Simulation summary

PBEsol gives magnesium aluminium oxide spinel [Fd-3m] a density of 3.549 g/cm³, a mean distance to the nearest neighbour of 1.926 Å, a lattice constant a of 8.106 Å and a shortest distance from Al to another atom of 1.923 Å. In experiments on it, the density is 3.58 g/cm³ (spinel) and a = 8.085 Å (spinel, single crystal, natural crystal, after heating).

PBEsol predicts that gamma-copper monobromide [F-43m] (+1.6% uniaxial strain along [110]) has a density of 5.440 g/cm³, a mean distance to the nearest neighbour of 2.422 Å, a shortest distance from Cu to its first shell of neighbours of 2.422 Å, a longest distance from Cu to its first shell of neighbours of 2.424 Å and a mean transverse strain of -0.622 %. Measurements on unstrained CuBr (zincblende, F-43m) find a density of 5.169 g/cm³ (single crystal, 300 K, X-ray density).

PBE gives ZrMoN2 [P-6m2] a density of 8.112 g/cm³, a mean distance to the nearest neighbour of 2.197 Å, a lattice constant a of 3.001 Å and a mean distance from the Mo site to its 6 nearest neighbours of 2.156 Å.

PBEsol gives Al2Mg [Fd-3m] a density of 2.341 g/cm³, a mean distance to the nearest neighbour of 2.853 Å, a lattice constant a of 7.630 Å and a mean distance from the Mg site to its 16 nearest neighbours of 3.198 Å.